{"compound": "low-density amorphous InGaZnO4 (4.75 g/cm³)", "system": "O atom (bonded to 2 Ga and 1 Zn; 3.11 Å from the defect) at an O vacancy (charge +2; the missing O was bonded to 1 Ga and 2 Zn; nearest metals Ga at 2.5 Å, Zn at 2.8 Å, Zn at 2.9 Å, In at 3.0 Å and Ga at 3.7 Å)", "method": "r2SCAN", "remark": "not checked against measurements; a learned potential made the glass; without the cell's charged background, about 0.2 eV higher per unit of positive charge; with the core hole its sign may differ", "initial-state O 1s binding-energy shift (relative to its element's mean in the defect-free film) [eV]": 1.95, "initial-state O 1s binding-energy shift (relative to the same atom without the defect) [eV]": 0.71}